Simulation summary

Q: What does the study of adsorption in HSE06 (starting from r2SCAN's structures) give for the (131) surface of ThAuAl2 (Cmcm)?
A: The adsorption energy of COOH by HSE06 is -1.96 eV, the adsorption energy of COOH less that of HCOO by HSE06 is 1.108 eV and the adsorption energy of HCOO by HSE06 is -3.07 eV.

Task: estimate the the study of adsorption in HSE06 (starting from r2SCAN's structures) result for the CaZnAl$_{3}$(112) surface (I4mm).
Answer: adsorption energy of COOH by HSE06 -1.52 eV, adsorption energy of COOH less that of HCOO by HSE06 1.255 eV and adsorption energy of HCOO by HSE06 -2.78 eV

Task: estimate the the study of adsorption in HSE06 (starting from r2SCAN's structures) result for the CaSc$_{2}$Cu$_{9}$(0001) surface (R-3m).
Answer: adsorption energy of COOH by HSE06 -1.54 eV, adsorption energy of COOH less that of HCOO by HSE06 0.916 eV and adsorption energy of HCOO by HSE06 -2.46 eV

Task: estimate the the study of adsorption in HSE06 (starting from r2SCAN's structures) result for the (001) surface of CuAg5 (P4/mmm) (remark: on one of two sides that nearly tie).
Answer: adsorption energy of COOH by HSE06 0.17 eV, adsorption energy of COOH less that of HCOO by HSE06 0.92 eV and adsorption energy of HCOO by HSE06 -0.75 eV

Task: estimate the the study of adsorption in HSE06 (starting from r2SCAN's structures) result for the Zr$_{2}$NiP(10-1) surface (P2$_{1}$/m).
Answer: adsorption energy of COOH by HSE06 -2.60 eV, adsorption energy of COOH less that of HCOO by HSE06 1.218 eV and adsorption energy of HCOO by HSE06 -3.81 eV

Task: estimate the the study of adsorption in HSE06 (starting from r2SCAN's structures) result for the CaAg$_{4}$Al$_{2}$(110) surface (I4/mmm).
Answer: adsorption energy of COOH by HSE06 -1.20 eV, adsorption energy of COOH less that of HCOO by HSE06 1.439 eV and adsorption energy of HCOO by HSE06 -2.64 eV

Task: estimate the the study of adsorption in HSE06 (starting from r2SCAN's structures) result for the LiNiCu$_{2}$(021) surface (Cmmm) (slab: large).
Answer: adsorption energy of COOH by HSE06 -1.99 eV, adsorption energy of HCOO by HSE06 -2.29 eV and adsorption energy of COOH less that of HCOO by HSE06 0.297 eV

Task: estimate the the study of adsorption in HSE06 (starting from r2SCAN's structures) result for the LaNi$_{9}$Si$_{2}$(210) surface (I4$_{1}$/amd).
Answer: adsorption energy of COOH by HSE06 -2.15 eV, adsorption energy of COOH less that of HCOO by HSE06 0.262 eV and adsorption energy of HCOO by HSE06 -2.41 eV

Q: What does the study of adsorption in HSE06 (starting from r2SCAN+rVV10's structures) give for the AgSn$_{2}$Sb$_{3}$(010) surface (Cc)?
A: The adsorption energy of COOH by HSE06 is -0.42 eV, the adsorption energy of HCOO by HSE06 is -0.97 eV and the adsorption energy of COOH less that of HCOO by HSE06 is 0.548 eV.

Q: What does the study of adsorption in HSE06 (starting from r2SCAN's structures) give for the (10-10) surface of SrAg2Al3 (P6/mmm)?
A: The adsorption energy of COOH by HSE06 is -1.66 eV, the adsorption energy of COOH less that of HCOO by HSE06 is 1.165 eV and the adsorption energy of HCOO by HSE06 is -2.82 eV.